Simulation summary

formula; case; theory; remark; result
TaPd₂/InP(110); -; r2SCAN with HSE06 band edges; this method failed its lab check; "Ec − EF at the interface 0.25 eV; EF − Ev at the interface 1.08 eV"
Ni₂Si/CdS(10-10); -; DFT (r2SCAN); -; energy per unit interface area 1.73 J/m²
K₀.₅Ag₀.₅NbO₃/KTaO₃ heterojunction, pseudomorphic on SrTiO₃(001); -; a dielectric-dependent hybrid + spin-orbit coupling; -; "ΔEv (K₀.₅Ag₀.₅NbO₃ relative to KTaO₃) 0.698 eV; calculated Eg(K₀.₅Ag₀.₅NbO₃) 2.588 eV; calculated Eg(KTaO₃) 3.854 eV"
Fm-3m Cu(100) on P-4m2 AlGaAs2(001) [zincblende (100)]; -; r2SCAN+rVV10 with HSE06 band edges; this method failed a lab check: a barrier's change between two metals on one substrate; "Ec − EF at the interface 0.97 eV; EF − Ev at the interface 0.78 eV"
PdS2 on ZrS2; -; r2SCAN+rVV10 with HSE06 band edges; -; ΔEc (PdS₂ relative to ZrS₂) 0.949 eV
AlGaP (Al fraction 0.1875)/InGaP (In fraction 0.25) heterojunction, pseudomorphic on GaP(001); -; HSE06 + spin-orbit coupling; -; "ΔEc (In₀.₂₅Ga₀.₇₅P relative to Al₀.₁₈₇₅Ga₀.₈₁₂₅P) 0.029 eV; ΔEv (Al₀.₁₈₇₅Ga₀.₈₁₂₅P relative to In₀.₂₅Ga₀.₇₅P) -0.240 eV; calculated Eg(Al₀.₁₈₇₅Ga₀.₈₁₂₅P) 2.233 eV; calculated Eg(In₀.₂₅Ga₀.₇₅P) 2.022 eV"
Pd₃B/ZnO(10-10); -; DFT (r2SCAN); -; energy per unit interface area 1.18 J/m²
germanium substituted for gallium or indium at the interface between In₀.₅Ga₀.₅P and the GaAs(001) substrate; areal density 1.56 × 10¹⁴ cm⁻²; DFT (r2SCAN); -; energy for In-site substitution in the In₀.₅Ga₀.₅P interior with respect to the main interfacial site 0.10 eV